SevenNet-0 (machine-learned potential) gives the neutral Sb_Ti defect (13-fold site) in VTi6Sb2 (P-62m) (27-atom cell, μi = μi(pure element)) a defect formation energy of 0.77 eV.

DFT (PBEsol) predicts that the neutral V_Na defect (7-fold site) in PtNa2Te2 (Cmc2_1) (30-atom cell, μi = μi(pure element)) has a defect formation energy of 1.89 eV.